First-principles data

| Formula | Space group | Theory | Result |
|---|---|---|---|
| GdRh$_2$Zn | Fm$\bar{3}$m | r2SCAN | bulk modulus K 138 GPa |
| Sm$_2$MoSiO$_8$ | I$\bar{4}$ | r2SCAN | E$_f$ -3.2 eV/atom |